Calculated properties

When the Cu7Ge(10-10) surface (P-6m2, #187) is calculated with RPBE, the RPBE molecular adsorption energy of O2 is -0.45 eV.

We ran RPBE on the Cu4NaS4(01-13) surface (P-3m1, #164) and found that its RPBE molecular adsorption energy of O2 is -0.28 eV.

When the BPd6(001) surface (C2/c, #15) is calculated with RPBE, the RPBE molecular adsorption energy of O2 is -0.17 eV.

When the Pd8Sn(301) surface (I4/mmm, #139) is calculated with RPBE, the RPBE molecular adsorption energy of O2 is -0.25 eV.

When the AlAu3Pd4(112) surface (C2/m, #12) is calculated with RPBE, the RPBE molecular adsorption energy of O2 is -0.71 eV.

When the AlAu2Pd6(301) surface (P4_2/mnm, #136) is calculated with RPBE, the RPBE molecular adsorption energy of O2 is -0.64 eV.

We ran RPBE on the (110) surface of Pd2GaTe (Pmc21) and found that its RPBE molecular adsorption energy of O2 is -0.20 eV.

When the Mn3Pd7(11-2) surface (C2/m, #12) is calculated with RPBE, the RPBE molecular adsorption energy of O2 is -0.77 eV.

We ran RPBE on the ErGaPd(101) surface (Pnma, #62) and found that its RPBE molecular adsorption energy of O2 is -3.68 eV.